Calculated properties

•Si≡Si3 defect near the HfO<sub>2</sub>/Si(001) interface, 0.6 Å into the Si from interface 1, the upper (001) face of Si against HfO2, total charge -1, reaction: Si-H + H in a bond of the channel → bare Si + H2
functional: HISS
remark: one path at one site in one model; the same calculation in HSE06 missed its lab check
energy of the initial state relative to the neutral dangling bond alone, H2 in the gas and an electron at the conduction edge of Si: 0.06 eV
energy of the transition state relative to the neutral dangling bond alone, H2 in the gas and an electron at the conduction edge of Si: 1.12 eV